Computed values

Calculations on C7H8N2O4S [P-1] with r2SCAN+rVV10 yield a formation energy from the elements of -0.25 eV atom⁻¹.

Calculations on SrLaY2Ru intermetallic [P4/mmm] with DFT-r2SCAN yield a formation energy from the elements of -0.14 eV atom⁻¹.